Relaxed structures from a DFT study of a regular As-As bond near the interface of Al2O3 on As-terminated In0.5Ga0.5As(001)

They can include metastable forms and reference structures, such as a clean host or a free molecule. Learned potentials proposed many of the starting structures, and made any amorphous part.

A reaction's end (Al58As56Ga24H7In24NO81), relaxed in HSE06:
251
Lattice="11.849 0 0 0 11.7451 0 -0.5169 -0.4714 31.2563" pbc="T T T"
As 0.913 0.74 0.246
As 7.969 2.107 0.233
As 4.17 4.739 0.217
As 8.123 7.763 0.283
As 10.669 4.861 0.399
H 5.272 5.772 0.399
As 0.678 6.524 0.49
As 9.609 9.71 0.645
As 3.469 9.363 0.674
In 11.819 2.784 1.559
In 5.808 8.749 1.557
Ga 2.664 11.499 1.608
Ga 8.542 0.029 1.735
In 5.739 2.958 1.668
Ga 2.638 5.75 1.892
Ga 9.022 5.952 1.86
In 11.711 8.632 1.868
As 4.132 1.33 2.997
As 10.104 1.411 3.095
As 7.401 4.428 3.094
As 4.211 7.215 3.172
As 7.27 10.201 3.197
As 1.435 4.143 3.281
As 1.403 10.154 3.29
As 10.165 7.307 3.497
In 5.675 -0.055 4.624
Ga 8.709 2.852 4.56
In 11.604 11.642 4.647
Ga 2.871 2.748 4.654
In 5.741 5.736 4.668
Ga 2.824 8.666 4.654
Ga 8.677 8.773 4.744
In 11.742 5.669 4.758
As 1.443 1.312 6.095
As 7.338 1.386 6.057
As 4.201 4.223 6.136
As 10.05 4.251 6.134
As 1.473 7.211 6.143
As 7.315 7.242 6.129
As 4.142 10.183 6.117
As 10.068 10.199 6.177
Ga 8.691 -0.069 7.564
In 5.792 2.799 7.624
In 11.705 2.796 7.555
Ga 2.826 5.728 7.561
Ga 8.703 5.773 7.578
In 5.741 8.723 7.584
In 11.693 8.682 7.592
Ga 2.78 11.618 7.607
As 10.095 1.347 9.015
As 1.434 4.293 9.01
As 4.179 7.199 9.014
As 7.344 10.194 9.025
As 4.17 1.34 9.075
As 7.354 4.315 9.072
As 10.076 7.225 9.059
As 1.428 10.149 9.079
In 5.782 -0.121 10.544
In 11.659 -0.115 10.517
Ga 8.764 2.829 10.466
Ga 2.806 2.864 10.491
In 11.669 5.716 10.498
In 5.734 5.772 10.542
Ga 2.824 8.64 10.483
Ga 8.691 8.725 10.5
As 1.397 1.431 11.916
As 7.399 1.405 11.945
As 1.451 7.16 11.929
As 4.224 10.071 11.943
As 10.115 4.221 11.986
As 4.153 4.303 12.032
As 7.328 7.248 11.985
As 10.042 10.19 11.982
Ga 2.825 -0.096 13.195
In -0.183 8.629 13.303
In 5.848 2.868 13.443
Ga 8.687 5.701 13.352
Ga 8.735 -0.007 13.469
Ga 2.747 5.745 13.516
In -0.133 2.822 13.551
In 5.788 8.68 13.569
As 1.35 10.288 14.562
As 4.226 1.263 14.672
As 10.133 7.079 14.732
As 7.44 10.261 14.928
As 7.369 4.359 14.976
As 4.069 7.226 15.001
As 10.134 1.388 15.085
As 1.429 4.254 15.11
Ga 9.022 8.723 16.149
Ga 2.702 9.019 16.111
Ga 2.942 2.583 16.271
In 5.61 -0.172 16.37
In -0.131 11.447 16.38
Ga 8.733 2.935 16.498
In 5.645 5.692 16.515
In 11.54 5.738 16.495
H 6.129 8.703 16.833
As 7.146 7.712 17.365
As 0.752 7.986 17.377
H 8.428 0.309 17.72
As 2.035 0.632 17.675
As 4.598 3.565 17.746
As 7.326 1.35 17.78
As 10.711 9.5 17.811
As 3.662 10.512 17.835
H 4.334 7.726 17.961
As 9.957 4.491 18.226
H 1.178 7.799 18.819
N 4.527 7.624 18.946
H 3.674 7.845 19.438
Al 3.032 3.993 19.452
Al 6.195 7.925 19.656
O 9.55 11.444 19.747
O 1.402 4.659 19.782
O -0.005 1.909 19.909
Al -0.173 3.719 19.854
Al 8.642 5.876 19.983
O 6.868 6.168 19.984
Al 1.591 1.03 20.065
O 6.762 9.601 20.095
Al 7.46 1.671 20.238
O 9.381 7.397 20.257
O 4.535 0.341 20.363
Al 10.382 0.992 20.482
O 9.128 2.283 20.53
O 2.761 2.447 20.483
Al 8.288 10.533 20.476
O 6.084 2.723 20.744
O 3.805 5.117 20.665
Al 4.468 1.954 20.794
Al 5.63 10.851 20.785
O 7.159 0.089 21.024
Al 5.416 5.848 20.979
Al 2.109 5.819 21.101
O 1.198 -0.144 21.274
O 5.36 7.559 21.383
O 2.595 7.5 21.475
O 11.141 3.841 21.574
O 8.699 4.94 21.555
O 0.371 6.382 21.675
Al 9.948 8.182 21.654
O -0.255 8.914 21.901
O 9.122 9.789 21.853
Al 9.318 3.324 21.988
O 4.688 10.081 22.121
Al 4.025 8.375 22.179
O 10.54 0.692 22.257
O 6.221 5.103 22.434
Al 0.693 10.404 22.391
O 4.351 2.662 22.509
Al 6.159 3.311 22.475
Al 1.075 7.841 22.455
O 1.949 4.754 22.562
O 7.786 2.541 22.655
Al 0.146 4.959 22.652
Al 2.713 3.246 22.904
Al 7.903 5.865 22.887
O 9.204 7.156 22.978
O 1.995 9.395 23.057
Al 9.725 10.777 23.196
Al 11.413 1.811 23.331
O 1.247 2.398 23.347
O 10.111 2.982 23.646
Al 4.776 11.002 23.668
O 5.886 0.765 23.772
O 11.408 10.707 23.829
O 4.019 7.724 23.856
O 8.484 -0.011 24.005
Al 7.494 1.451 24.007
O 3.538 0.534 24.196
O 1.17 7.36 24.173
O 6.084 3.179 24.325
O 11.428 5.159 24.346
O 7.043 6.957 24.327
O 8.32 4.826 24.353
O 6.119 10.025 24.426
Al 4.645 1.954 24.489
O 9.024 9.4 24.52
Al 8.766 7.674 24.628
O 3.213 3.301 24.683
Al 2.546 8.591 24.653
Al 9.941 4.26 24.885
Al 5.346 7.178 24.857
O 3.754 9.983 24.926
O -0.052 1.369 25.02
Al 7.719 10.435 24.983
Al 6.659 4.696 25.073
Al 1.492 2.351 25.265
O 5.056 5.477 25.318
Al -0.151 -0.319 25.412
Al 0.765 6.111 25.366
Al 3.015 -0.294 25.74
O 7.9 1.66 25.794
Al 3.56 4.624 25.867
O 2.418 5.895 25.985
O 9.564 6.982 25.971
Al 5.326 9.857 26.05
O 1.343 10.725 25.964
O 2.443 1.292 26.346
O 4.936 1.994 26.301
O 0.965 3.648 26.281
O 9.854 3.439 26.441
O 5.329 8.102 26.375
O 2.219 8.436 26.398
O 10.31 0.026 26.502
Al 9.523 1.656 26.603
O 7.125 10.259 26.625
Al 6.567 2.369 26.736
O 6.832 4.13 26.725
O 4.426 11.126 26.928
O 0.262 6.711 26.966
Al 10.545 7.564 27.276
O 11.133 9.253 27.303
Al 1.12 9.551 27.399
O 3.479 3.853 27.497
Al 2.118 6.972 27.533
Al 3.498 2.036 27.583
Al 1.11 3.654 28.013
Al 10.623 10.83 28.017
Al 5.196 7.62 28.098
Al 9.688 3.707 28.293
Al 6.759 4.855 28.333
O 3.825 6.525 28.28
Al 7.697 10.018 28.287
O 9.379 1.93 28.369
O 6.904 2.026 28.4
O 8.409 8.463 28.39
O 0.463 11.126 28.404
O 6.583 6.586 28.464
O 1.854 2.132 28.668
O 11.344 4.106 28.685
O 1.673 5.297 28.729
O 1.755 8.444 28.72
O 9.049 11.119 28.744
Al 4.753 11.224 28.689
O 8.46 4.907 28.76
O 4.697 9.159 28.829
O 4.459 1.34 28.941
O 10.313 6.76 28.863
Al 3.619 4.892 29.007
O 6.55 11.171 29.04
Al 8.428 6.86 29.124
Al 7.997 0.815 29.201
O 5.435 4.098 29.205
O 2.974 11.042 29.216
Al -0.106 5.738 29.341
Al 1.548 0.46 29.382
Al 3.051 9.28 29.622
Al 5.696 2.364 29.688
H 9.502 9.436 30.47
